* ZrO<sub>2</sub>(001) (monoclinic, hydroxylated, bridging OH at 7.5 nm⁻²), surface O atom (bonded to 2 Zr, and to Hf of the adsorbate; 0.7 Å below the adsorbate-free surface's top heavy atom; one of 2 alike) beside the adsorbed product of the step O-H* + Hf(NMe2)4 → O-Hf(NMe2)3* + HNMe2, areal coverage of 0.93 per square nanometer: r2SCAN ΔSCF on r2SCAN+rVV10 geometries (remark: its lab check passed, but had no case like this; the product may have lower forms) binding energy E<sub>b</sub> of the oxygen 1s level with respect to the vacuum level of the surface without adsorbates (calibrated to one measured line) 534.64 eV, O 1s binding energy shift relative to the substrate peak -0.38 eV, initial-state component of the O 1s binding energy shift with respect to the substrate line -0.47 eV, core-hole screening contribution to the O 1s BE shift relative to the substrate signal 0.09 eV
* hydroxyl-covered hexagonal La<sub>2</sub>O<sub>3</sub>(0001) bearing 10.0 OH groups per square nanometer, surface O atom (bonded to 3 La, and to Al of the adsorbate; 0.7 Å below the adsorbate-free surface's top heavy atom) beside the adsorbed product of the step O-H* + AlEt3 → O-AlEt2* + C2H6, areal coverage of 0.83 per square nanometer: HSE06 ΔSCF on r2SCAN+rVV10 geometries (remark: its lab check passed, but had no case like this; one of several forms of this termination; the surface is metastable, as it has a lower form; the product may have lower forms; a little less sure, as it converged slowly) binding energy E<sub>b</sub> of the oxygen 1s level with respect to the vacuum level of the surface without adsorbates (calibrated to one measured line) 532.69 eV
* hydroxylated α-Al2O3(1-102), with 4.1 terminal OH and 4.1 bridging OH per nm², surface O atom (bonded to 3 Al, and to Hf of the adsorbate; 1.2 Å below the adsorbate-free surface's top heavy atom) beside intact adsorbed HfCl4, coverage 0.82 per nm²: PBEsol ΔSCF on r2SCAN+rVV10 geometries (remark: its lab check passed, but had no case like this; a bond of the surface opens) binding energy E<sub>b</sub> of the oxygen 1s level with respect to the vacuum level of the surface without adsorbates (calibrated to one measured line) 535.64 eV, O 1s binding energy shift relative to the substrate peak -0.23 eV
* (101) surface of α-cristobalite SiO<sub>2</sub> with a single-silanol density of 4.9 nm⁻², surface O atom (bonded to H and Si, and to Mg of the adsorbate; level with the adsorbate-free surface's top heavy atom; one of 2 alike) beside the adsorbed product of the step O-Mg(C5H5)* + O3 → O-Mg(C5H5O3)* (earlier: MgCp2 binds at O-H and loses Cp as CpH), areal coverage of 0.61 per square nanometer: HSE06 ΔSCF on r2SCAN+rVV10 geometries (remark: its lab check passed, but had no case like this; the product may have lower forms) binding energy E<sub>b</sub> of the oxygen 1s level with respect to the vacuum level of the surface without adsorbates (calibrated to one measured line) 539.06 eV, O 1s binding energy shift relative to the substrate peak 1.10 eV
* hydroxylated rutile SnO<sub>2</sub>(110), 4.7 OH_t and 4.7 OH_b per nm², surface O atom (bonded to 2 Sn, and to In of the adsorbate; 0.7 Å below the adsorbate-free surface's top heavy atom) beside the adsorbed product of the step O-H* + InMe3 → O-InMe2* + CH4, areal coverage of 0.78 per square nanometer: PBEsol ΔSCF on r2SCAN+rVV10 geometries (remark: its lab check passed, but had no case like this; the product may have lower forms) binding energy E<sub>b</sub> of the oxygen 1s level with respect to the vacuum level of the surface without adsorbates (calibrated to one measured line) 535.82 eV, O 1s binding energy shift relative to the substrate peak -0.12 eV
* aminated m-HfO<sub>2</sub>(001) (3.8 μ-NH<sub>2</sub> nm⁻², 3.8 μ-OH nm⁻²), O atom (bonded to C, and to Hf of the surface; accepting an H bond from N) of intact adsorbed HCOOH, areal coverage of 0.95 per square nanometer: r2SCAN ΔSCF on r2SCAN+rVV10 geometries (remark: its lab check passed, but had no case like this; the surface is metastable, as it has a lower form; at best metastable, as a reacted form is lower; less sure, as electrons probably drifted into a level that the hole pulls down) binding energy E<sub>b</sub> of the oxygen 1s level with respect to the vacuum level of the surface without adsorbates (calibrated to one measured line) 537.77 eV, O 1s binding energy shift relative to the substrate peak 3.06 eV, core-hole screening contribution to the O 1s BE shift relative to the substrate signal 1.38 eV
* (0001) face of ruthenium with 25% of its hcp hollows filled by oxygen in a 2×2 superstructure, surface O atom (bonded to 2 Ru, and to Si of the adsorbate; 0.6 Å above the adsorbate-free surface's top heavy atom) beside reacted SiMeCl3 (split into CH3ClSi (on O and Ru) and 2 × Cl (on Ru)), areal coverage of 0.99 per square nanometer: RPBE ΔSCF on r2SCAN+rVV10 geometries (remark: its lab check passed, but had no case like this; other products may be lower) O 1s binding energy (referenced to the Fermi level, calibrated to one measured line) 529.96 eV
* clean (110)-oriented GaAs surface, O atom (bonded to C, and to Ga of the surface) of intact adsorbed HCOOH, areal coverage of 0.74 per square nanometer: PBEsol ΔSCF on r2SCAN+rVV10 geometries (remark: its lab check passed, but had no case like this; less sure, as electrons probably drifted into a level that the hole pulls down) binding energy E<sub>b</sub> of the oxygen 1s level with respect to the vacuum level of the surface without adsorbates (calibrated to one measured line) 537.86 eV
* adsorbate-free Pd (111) facet, O atom (in O2; bonded to O, and to 2 Pd of the surface) of reacted O3 (split into O2 (on Pd) and O (on Pd)), areal coverage of 0.95 per square nanometer: r2SCAN ΔSCF on r2SCAN+rVV10 geometries (remark: other products may be lower) O 1s binding energy (referenced to the Fermi level, calibrated to one measured line) 531.03 eV
* hydroxylated wurtzite ZnO(0001) with a bridging OH density of 5.6 × 10¹⁴ cm⁻², surface O atom (bonded to 2 Zn, and to Sn of the adsorbate; 0.2 Å above the adsorbate-free surface's top heavy atom) beside the adsorbed product of the step O-H* + Sn(OMe)4 → O-Sn(OMe)3* + MeOH, areal coverage of 0.92 per square nanometer: HSE06 ΔSCF on r2SCAN+rVV10 geometries (remark: its lab check passed, but had no case like this; the slab has an unscreened polarization field; the slab's own field lowers the top's lines by roughly 0.2 eV against the substrate's; the product may have lower forms) binding energy E<sub>b</sub> of the oxygen 1s level with respect to the vacuum level of the surface without adsorbates (calibrated to one measured line) 532.69 eV, O 1s binding energy shift relative to the substrate peak -0.43 eV
* bare Al(111), O atom (in CO; bonded to C) of the adsorbed product of the step CoCp(CO)2 → Co(C5H5)(CO)* + CO*, coverage 0.91 per nm²: r2SCAN ΔSCF on r2SCAN+rVV10 geometries (remark: its lab check passed, but had no case like this; the product may have lower forms) O 1s binding energy (referenced to the Fermi level, calibrated to one measured line) 532.64 eV
* clean β-Si<sub>3</sub>N<sub>4</sub>(0001) surface, O atom (in C12H9Co2O6; bonded to C, and to Si of the surface; O-C 1.32 Å, O-surface Si 1.69 Å; one of 2 alike) of reacted dicobalt hexacarbonyl tert-butylacetylene (split into C12H9Co2O6 (on N and Si) and H (on N)), areal coverage of 0.67 per square nanometer: PBEsol ΔSCF on r2SCAN+rVV10 geometries (remark: its lab check passed, but had no case like this; the surface is metastable, as it has a lower form; other products may be lower) binding energy E<sub>b</sub> of the oxygen 1s level with respect to the vacuum level of the surface without adsorbates (calibrated to one measured line) 537.91 eV
* Si(100)-(2×1), with one NH2 and one H on each dimer, and every NH2 on the same side of the row, O atom (bonded to 2 Si of the surface; O-surface Si 1.65 to 1.67 Å) of reacted RuO4 (split into ORu (on Si) and 3 × O (on Si)), coverage 0.85 per nm²: PBEsol ΔSCF on r2SCAN+rVV10 geometries (remark: its lab check passed, but had no case like this; other products may be lower) binding energy E<sub>b</sub> of the oxygen 1s level with respect to the vacuum level of the surface without adsorbates (calibrated to one measured line) 535.43 eV
* hydroxylated (111)-oriented slab of bixbyite In<sub>2</sub>O<sub>3</sub> with 3.4 bridged OH groups per nm², surface O atom (bonded to In, and to Ta of the adsorbate; 0.3 Å above the adsorbate-free surface's top heavy atom) beside the adsorbed product of the step O-H* + Ta(NMe2)5 → O-Ta(NMe2)4* + HNMe2, areal coverage of 0.56 per square nanometer: HSE06 ΔSCF on r2SCAN+rVV10 geometries (remark: its lab check passed, but had no case like this; the product may have lower forms) binding energy E<sub>b</sub> of the oxygen 1s level with respect to the vacuum level of the surface without adsorbates (calibrated to one measured line) 534.39 eV, O 1s binding energy shift relative to the substrate peak 0.56 eV
* hydroxylated anatase TiO2(001), with 4.7 terminal OH per nm², surface O atom (bonded to H and Ti, and to Al of the adsorbate; donating an H bond to O; 0.1 Å below the adsorbate-free surface's top heavy atom) beside the adsorbed product of the step O-H* + AlMe3 → O-AlMe2* + CH4, coverage 0.78 per nm²: HSE06 ΔSCF on r2SCAN+rVV10 geometries (remark: its lab check passed, but had no case like this; the real surface's full reconstruction is left out; the product may have lower forms) binding energy E<sub>b</sub> of the oxygen 1s level with respect to the vacuum level of the surface without adsorbates (calibrated to one measured line) 537.11 eV, O 1s binding energy shift relative to the substrate peak 1.36 eV
* hydroxylated MgO(111) surface with 13.1 bridging OH groups per nm², surface O atom (bonded to W of the adsorbate; accepting an H bond from O; 2.6 Å above the adsorbate-free surface's top heavy atom) beside reacted WF6 (split into F5OW (with O from the slab, with no bond to the surface) and F (on Mg)), areal coverage of 1.09 per square nanometer: r2SCAN ΔSCF on r2SCAN+rVV10 geometries (remark: its lab check passed, but had no case like this; other products may be lower) binding energy E<sub>b</sub> of the oxygen 1s level with respect to the vacuum level of the surface without adsorbates (calibrated to one measured line) 534.24 eV, O 1s binding energy shift relative to the substrate peak 2.01 eV, initial-state component of the O 1s binding energy shift with respect to the substrate line 2.35 eV, core-hole screening contribution to the O 1s BE shift relative to the substrate signal -0.34 eV
* clean β-Ga<sub>2</sub>O<sub>3</sub>(010) surface, surface O atom (bonded to 3 Ga; 0.1 Å above the adsorbate-free surface's top heavy atom) beside reacted TaCl5 (split into Cl4Ta (on Ga and O) and Cl (on Ga)), areal coverage of 0.73 per square nanometer: r2SCAN ΔSCF on r2SCAN+rVV10 geometries (remark: its lab check passed, but had no case like this; the surface is metastable, as it has a lower form; other products may be lower) binding energy E<sub>b</sub> of the oxygen 1s level with respect to the vacuum level of the surface without adsorbates (calibrated to one measured line) 536.38 eV, O 1s binding energy shift relative to the substrate peak 0.04 eV, initial-state component of the O 1s binding energy shift with respect to the substrate line 0.18 eV, core-hole screening contribution to the O 1s BE shift relative to the substrate signal -0.14 eV
* adsorbate-free Co (0001) facet, O atom (in C5MoO5; bonded to C; one of 3 alike) of the adsorbed product of the step Mo(CO)6 → Mo(CO)5* + CO*, areal coverage of 1.19 per square nanometer: PBEsol ΔSCF on r2SCAN+rVV10 geometries (remark: its lab check passed, but had no case like this; the product may have lower forms) O 1s binding energy (referenced to the Fermi level, calibrated to one measured line) 532.34 eV
* (2×2) phase of fcc-site O on Pt(111) at 1/4 ML coverage, O atom (in CO; bonded to C) of the adsorbed product of the step Ru(dmbd)(CO)3 → Ru(dmbd)(CO)2* + CO* (dmbd = 2,3-dimethylbutadiene), areal coverage of 0.94 per square nanometer: r2SCAN ΔSCF on r2SCAN+rVV10 geometries (remark: its lab check passed, but had no case like this; the program warned about the relaxation's electronic state; the product may have lower forms) O 1s binding energy (referenced to the Fermi level, calibrated to one measured line) 532.80 eV
* monoclinic HfO<sub>2</sub>(001) sandwiched between Ti<sub>3</sub>AlC(001) electrodes, O atom (bonded to 2 Hf at 1.92 to 2.12 Å and 1 Mg at 1.95 Å; bonded to the added Mg; 3.4 Å into the monoclinic HfO2(001) from the electrode's outer plane) at Mg on Hf's site (2.9 Å into the monoclinic HfO2(001) from the electrode's outer plane) in a stack: LAK ΔSCF on r2SCAN geometries (remark: atoms' shifts narrowly missed their lab check; one small model of the interface; the stack's own moments are left out; the oxide's binding energies are probably too high) O 1s BE (vs. E<sub>F</sub>, calibrated to one measured line) 531.03 eV